1. Co1 Li1 Sn1 Ti1 (F4̄3m): PBEsol electron effective mass 4.53 electron masses
2. Be1 Os1 Si1 (I4mm): HSE06 electron effective mass 0.51 electron masses
3. Na2 Se1 Sn1 Te1 (P2₁/m): r2SCAN electron effective mass 0.30 electron masses
4. Cs1 Ga1 Hg2 Te4 (I222): PBEsol electron effective mass 0.21 electron masses
5. C₁₆H₆S₆ (C2/c), at 1.5 GPa: r²SCAN+D3(BJ) (remark: doubtful) electron effective mass 2.42 electron masses
6. Be3 Pb3 S2 Se4 (Cm), +1.5% uniaxial strain along [010], other dimensions held: GLLB-SC (remark: doubtful) electron effective mass 1.14 electron masses
7. Ge1 Sc2 Se4 (C2/m): PBEsol (remark: doubtful) electron effective mass 0.34 electron masses
8. Mg2 N4 Sb1 Sc1 (Pmn2₁): r2SCAN electron effective mass 0.47 electron masses
9. Al1 In3 P2 Sb2 (P4̄m2): mBEEF electron effective mass 0.05 electron masses
10. Al2TeS4 (C2/m), +3% shear strain between [010] and [100]: GLLB-SC electron effective mass 0.49 electron masses
11. Al3 N4 Sc1 (R3m), -1.5% biaxial strain in the (11-20) plane: LDA electron effective mass 0.98 electron masses
12. t-lanthanum orthoniobate: r2SCAN electron effective mass 2.36 electron masses
13. C₂H₆N₁₀O₂ (P1̄): HSEsol (remark: doubtful) electron effective mass 2.68 electron masses
14. As4 Ga6 In1 P3 (R3m), +3% biaxial strain in the (0001) plane: r2SCAN electron effective mass 0.12 electron masses
15. Bi1 O6 P1 Pb1 (P312): revTPSS electron effective mass 0.33 electron masses
16. RbAuCl4 (P21/c): LDA electron effective mass 0.74 electron masses